According to r2SCAN meta-GGA, the (102) surface of Zn2AuAlTe4 (I-42m) has a surface energy of 0.27 J/m².

According to time-dependent r²SCAN, BeCN2 (Pna21) has a main peak of electron energy loss by TDDFT of 30.5 eV.